Calculations on Li4NI [R-3m, rhombohedral] with PET-MAD-S 1.6 (machine-learned potential) yield a lowest optical phonon at the zone centre (negative if imaginary) of 108.1 cm⁻¹. Calculations on YHfPt4Ga2 [P-6m2, hexagonal] with DFT-r2SCAN yield a volume of 17.9 Å³/atom. Calculations on ZrRhBi [F-43m, cubic] (+2% isotropic strain within the (001) plane) with RS-DDH yield a calculated band gap of 1.07 eV. Calculations on BaCaS2 [P6_3/mmc, hexagonal] with DFT-HSE06 yield an energy of formation of -2.26 eV/atom. Calculations on Mg4Rh4PbSi3 [I4mm] with DFT-r2SCAN yield an energy of formation of -0.55 eV/atom. With HSE03, we obtain for GeAs4STe6 [P-3m1, trigonal] a calculated band gap of 0.43 eV. With DFT-r2SCAN, we obtain for Ga3P2As [C222, orthorhombic] (remark: without LO-TO splitting) a top optical phonon of 372 cm-1. With DFT-r2SCAN, we obtain for AuAlSeS [P2, monoclinic] a mean electron mass of 0.34 m_e. Calculations on K2CaCdP2 [P-4m2] with HSEsol yield a calculated smallest direct gap of 1.668 eV. With PBE0, we obtain for In4AlGaP2As4 [Cm] (-1.5% biaxial strain in the (001) plane) (remark: doubtful: the k-mesh, or the interpolation on it, may be too coarse) a calculated smallest direct gap of 1.698 eV. Calculations on Pb2HfSnO6 [R3] with LAK yield a calculated band gap of 3.40 eV. Calculations on ZrTi2AlB [P4/mmm, tetragonal] with MS-B86bl yield a density of states within about 0.2 eV of the Fermi level of 0.600 states/eV per atom. Calculations on CBrN [Pmmn, orthorhombic] (at 4 GPa) with HSE06+D3 yield a calculated band gap of 5.75 eV. Calculations on CsVSe2 [C2/c, monoclinic] with PET-OMat-S (machine-learned potential) yield a lowest optical phonon at the zone centre (negative if imaginary) of 32.13 cm⁻¹. With DFT (LDA), we obtain for NbTe2Cl2 [C2/m, monoclinic] (remark: doubtful: the gap is so narrow that the bands may be crossed or inverted) a calculated smallest direct gap of 0.131 eV. Calculations on Pb7Sn3 [C2/m, monoclinic] with PET-OMat-S (machine-learned potential) yield an energy of formation of 0.01 eV/atom. With MACE-MPA-0 (machine-learned potential), we obtain for Ba2Al3GaO8 [P1, triclinic] a volume of 15.7 Å³/atom. With DFT-r2SCAN, we obtain for WCr2 [Fd-3m, cubic] a volume of 12.9 Å³/atom. Calculations on aluminum tetraoxycarbide [Cmc2_1, orthorhombic] with DD-RSH-CAM yield a calculated smallest direct gap of 6.831 eV. With DFT-r2SCAN, we obtain for InAl2NP2 [P3m1] (at 4 GPa) (remark: without LO-TO splitting) a top optical phonon of 723 cm-1. With DFT-PBEsol, we obtain for MgZn3SeTe3 [Pmm2, orthorhombic] (remark: doubtful) a static permittivity of 10.4. With r2SCAN+SOC, we obtain for La2SH4 [R-3m, rhombohedral] a hole mass (harmonic mean over directions) of 0.366 m_e. With Stillinger-Weber (force field), we obtain for Hg2SeS [Cmmm, orthorhombic] a bulk modulus of 57 GPa. Calculations on CsCl-type cobalt monosilicide [Pm-3m, cubic] (-0.5% [001] uniaxial strain) with DFT-r2SCAN yield a net moment of 0.46 μB/atom.